| compound | case | functional | remark | ΔEB(Zn 1s, initial state) with respect to the pristine-film Zn average [eV] | Zn 1s binding energy shift without final-state effects, relative to the same atom in the absence of the defect [eV] |
|---|---|---|---|---|---|
| a-InGaZnO (In:Ga:Zn = 5:1:3) | Zn atom (bonded to 4 O; 3.48 Å from the defect) at interstitial H (charge -1; as a hydroxyl; nearest metals Zn at 2.6 Å, Zn at 2.6 Å, In at 2.6 Å, In at 2.6 Å and Ga at 2.7 Å) | r2SCAN | not checked against measurements; a learned potential made the glass; metals trap two of the electrons, and in HSE06 such forms are almost never as stable as charge +1; includes a lasting rearrangement of the glass; without the cell's charged background, about 0.2 eV higher per unit of positive charge; with the core hole its sign may differ | 0.19 | -0.01 |
| amorphous InGaZnO₄ with a low mass density of 4.75 g cm⁻³ | Zn atom (bonded to 4 O; 3.42 Å from the defect) at an O vacancy holding one H (charge -1; as H on metal; the missing O was bonded to 2 In, 1 Ga and 1 Zn; nearest metals In at 1.7 Å, Ga at 2.0 Å, In at 2.4 Å, Zn at 2.7 Å and Zn at 3.4 Å) | r2SCAN | not checked against measurements; a learned potential made the glass; it may ionize in a larger cell; metals trap two of the electrons, and in HSE06 such forms are almost never as stable as charge +1; without the cell's charged background, about 0.2 eV higher per unit of positive charge; with the core hole its sign may differ | 0.35 | -0.06 |